Computed values

compound; symmetry; case; method; atomic volume [Å³ per atom]
TaVN2; No. 156; -; PET-MAD-S 1.6 (machine-learned potential); 11.7
Ru7Co; Amm2; -0.5% uniaxial strain along [001]; PET-OMat-S (machine-learned potential); 13.4